At the rev-vdW-DF2 level, the (100) surface of TiBi2 (Fddd) (7.2 Å film) (remark: doubtful: it includes the strain energy of another functional's geometry) shows an E_surf of 0.8 J/m2. At the DFT-LDA level, CdI₂ (R3̄m, #166) shows a CBM effective mass of 0.56 m0. According to MACE-MPA-0 (machine-learned potential), a neutral vacant K site in KYGeS₄ (P2₁, #4) (28-atom cell, from the pure elements) has an E_form of 2.8 eV. According to DFT (PBEsol), the (001) face of Pd₃Ag₂S (P4₁32, #213) (7.2 Å film) has a work function φ of 4.9 eV. At the r²SCAN+rVV10 level, a Sb atom occupying a Ga lattice site in wurtzite GaN (P6₃mc, #186) (1 in 18) shows a substitution energy E_sub of 4.9 eV. According to DFT (PBEsol), a Co atom occupying an Ir lattice site in LiSr₃IrO₆ (R3̄c, #167) (1 in 4) has a substitution energy E_sub of -0.1 eV. According to DFT-LDA, Mn substituting for Cr in MgCrIn5 (P4/mmm) (1 in 4) has a density of states within about 0.4 eV of the Fermi energy of 0.482 states/eV per atom, a DOS spin polarization near EF of 4.70 %, a net spin magnetization integrated over the cell of 0.199 μ_B and a largest local magnetic moment (spin contribution) of 3.286 μ_B. According to r2SCAN meta-GGA, the (100) surface of MgSn2Sb2 (Cmc21) (4.7 Å film) has an ionization energy of 4.4 eV. According to DFT (PBEsol), the (100) face of MgZn₂Al₂ (I4/mmm, #139) (7.7 Å film) (remark: doubtful) has a work function φ of 4.2 eV. According to DFT (PBEsol), the (112̄0) face of Pt₃Ni₅ (R3m, #160) (6.6 Å film) has a work function φ of 4.9 eV. According to HISS, the (100) face of TaFePt₂ (I4/mmm, #139) (5.7 Å film) (remark: doubtful) has a work function φ of 5.0 eV. According to r²SCAN+rVV10, the (100) face of Fe₃Pt₄Ni₂ (C2/m, #12) (7.8 Å film) has a total magnetic moment per atom of 1.4 μ_B/atom. According to r2SCAN meta-GGA, an In atom occupying a Cd lattice site (site 1 of 3) in Cd₆S₅Se (P4̄m2, #115) (1 in 12) has a length of lattice vector a of 4.215 Å, a lattice constant c of 17.82 Å, an average bond length at the dopant site (4 nearest neighbors) of 2.576 Å and a change in average atomic volume of 1.445 %. According to DFT (PBEsol), a neutral vacant B site (next to 4 P) in Al₃B₃P₄As₂ (P3m1, #156) (48-atom cell, from the pure elements) (remark: doubtful) has an E_form of 1.6 eV. According to r²SCAN+D3(BJ), BaSrCaRuO₆ (F4̄3m, #216) (remark: not the ground state) has a ΔEf of -2.4 eV/atom. According to r2SCAN meta-GGA, ZrCuAl (P6̄m2, #187) has a ΔEf of -0.4 eV/atom. At the r2SCAN meta-GGA level, a Ba atom occupying a Gd lattice site (site 2 of 3) in Gd₃SbO₃ (C2/m, #12) (8.33% Ba) (remark: not the ground state; doubtful: the k-mesh, or the interpolation on it, may be too coarse) shows a net spin magnetization integrated over the cell of 77 μ_B. According to optB88-vdW, neutral antisite Ru on the Pt sublattice in La₈RuIrPt₂ (P2/m, #10) (24-atom cell) has a density of states within about 0.4 eV of the Fermi energy of 0.937 states/eV per atom. At the WC level, Li substituting for Ag in AgAl7 (Fm-3m) (1 in 4) (remark: doubtful: it includes the strain energy of another functional's geometry) shows a substitution energy E_sub of -0.2 eV. At the DFT-LDA level, the (110) face of CsUAuSe₃ (Cmcm, #63) (4.0 Å film) shows a total magnetic moment per atom of 0.3 μ_B/atom. According to PBE0, As substituting for Te (site 1 of 3) in Ga8Te3Se4S (P1) (1 in 6) has a computed largest energy gap near the Fermi level of 0.802 eV and a computed energy separation between the highest filled and lowest empty states of 0.000 eV. At the r²SCAN+D3(BJ) level, YSc₃In₃N₇ (Cm, #8) shows a computed largest energy gap near the Fermi level of 1.789 eV and a computed energy separation between the highest filled and lowest empty states of 1.789 eV. At the r²SCAN+D3(BJ)-ATM level, Sr2CuP2O8 (C2/m) (remark: not the ground state) shows a largest local magnetic moment (spin contribution) of 0.702 μ_B. At the HSE06 hybrid DFT level, neutral antisite In on the Ti sublattice in Ti₄AgIn₃ (I4/mmm, #139) (32-atom cell) shows a density of states within about 0.4 eV of the Fermi energy of 0.670 states/eV per atom.